Simulation summary

crystal	space group	system	functional	remark	result	experimental value
SnSi4Ge2C	Pm	-1% biaxial strain in the (001) plane	DFT (r2SCAN)	without LO-TO splitting	maximum zone-center phonon frequency (no LO-TO splitting) 753 cm-1	-
Sb4GaNAs4	I-4	-	PET-OMAD-S (machine-learned potential)	-	compression modulus 44 GPa	-
V3TiRh2	P4mm	-	DFT (r2SCAN)	-	softest optical mode frequency at q = 0 (negative if unstable) 91.86 cm-1	-
niobium mononitride	#8	-	hybrid DFT (HSE06)	-	density of states within about 0.2 eV of the Fermi energy 0.219 states/eV per atom; average v_F 3.337 10⁵ m/s	-
zinc-blende ZnO	-	-	DFT (LDA)	doubtful	mean high-frequency relative permittivity 5.348; n_∞ (orientational average) 2.312	ZnO (P63mc): electronic permittivity = 3.7, refractive index = 2 (visible)
Zn2BeTe3	#156	at a pressure of 2 GPa	DFT (LDA)	doubtful: the result may owe much to the strain of another method's geometry	computed band gap 1.7 eV	-
AlGaS2Se	#8	-	DFT (PBEsol)	-	compression modulus 33 GPa	-
HfPd2Ge2	#139	-	hybrid DFT (HSE06)	-	formation energy from the elements -0.6 eV per atom	-
ZGP	#115	+1% (001) biaxial strain	WC	doubtful: the gap is so narrow that the bands may be crossed or inverted	computed band gap 0.1 eV	unstrained ZnGeP2 (chalcopyrite, I-42d): band gap = 2.2 eV (298 K)
Zn4YCd	#191	lattice fixed to that of MgYZn4	DFT (r2SCAN)	-	phonon-limited basal-plane resistivity at room temperature 17.43 micro-ohm cm; 300 K lattice-scattering resistivity along c 26.76 micro-ohm cm; λ_ep 0.578; electron mean free path at room temperature 6.485 nm	-
CuNiRuTa	#47	-0.8% (001) biaxial strain	hybrid DFT (HSE06)	without LO-TO splitting	maximum zone-center phonon frequency (no LO-TO splitting) 262 cm-1	-
NiLaO3	#74	-	optB88-vdW	-	density of states within about 0.2 eV of the Fermi energy 0.311 states/eV per atom	-